Calculated properties

| Crystal | Space group | System | Method | Remark | Phonon thermal conductivity at 300 K with mean free paths limited to 20 nm by boundary scattering [W/m·K] | Phonon thermal conductivity at 300 K with mean free paths limited to 100 nm by boundary scattering [W/m·K] | Phonon thermal conductivity at 300 K with mean free paths limited to 1000 nm by boundary scattering [W/m·K] |
|---|---|---|---|---|---|---|---|
| Si (silicon) | - | Se substitutional (Se$_\text{Si}$), charge +1, 1 unpaired electron, no free-carrier scattering, 1e20 defects/cm³ | HSE06 (partly with r2SCAN force constants) + T-matrix and Boltzmann transport | the same calculation in r2SCAN missed its lab check on dopants that give free carriers; leaves out scattering by the defect's spin or reorientation; from a small supercell, whose images affect the defect strongly | 12.9 | 22.9 | 35.2 |
| ZnInGaO$_4$ (indium gallium zinc oxide) | R3m, no. 160 | N-on-O substitution (N$_\text{O}$), ordered model, (3 Ga + 1 Zn)-coordinated O site, neutral, 1 unpaired electron, 1e20 defects/cm³, averaged over directions | PBEsol (partly with r2SCAN force constants) + T-matrix and Boltzmann transport | the same calculation in r2SCAN missed its lab check; leaves out scattering by the defect's spin or reorientation; the real, disordered material conducts heat much less well | 5.34 | 9.49 | 16.0 |